First-principles data

[a search for surface states (r2SCAN+rVV10)] Cd4Te3Se (P-43m): theoretical extent of unoccupied surface states into the band gap = 0.00 eV, theoretical energy by which filled surface states extend into the bandgap = 0.01 eV, theoretical part of the energy gap Eg taken up by surface states = 0.01 eV